Calculated properties

compound; space group; method; remark; volume [Å³/atom]
BiFeSrPbO6; F-43m; CHGNet 0.3.0 (machine-learned potential); not the ground state; 14.0